Computed values

- near-interface Ge_Ga in an a-Al2O3/a-InGaZnO4 stack, 0.2 Å into the amorphous InGaZnO4 from interface 2, at a site bonded to 5 O: HISS (remark: one site in one model; shallow levels aren't counted) thermodynamically stable charge state for all Fermi levels in the gap of amorphous InGaZnO4 1 e
- carbon substituting for oxygen together with added hydrogen near the amorphous HfO2/amorphous InGaZnO4 interface, 3.1 Å into the amorphous InGaZnO4 from interface 1: DFT (r2SCAN) (remark: one site in one model; shallow levels aren't counted; the passivant doesn't stay bonded at the defect; includes a wider rearrangement of the stack; its depth differs with its charge) thermodynamically stable charge state for all Fermi levels in the gap of amorphous InGaZnO4 7 e
- regular Ga atom (as a self-trapping site) near the interface of amorphous SiO2 on amorphous InGaZnO4, 2.0 Å into the amorphous InGaZnO4 from interface 1, at a site bonded to 4 O: TASK (remark: one site in one model; shallow levels aren't counted) thermodynamically stable charge state for all Fermi levels in the gap of amorphous InGaZnO4 0.00 e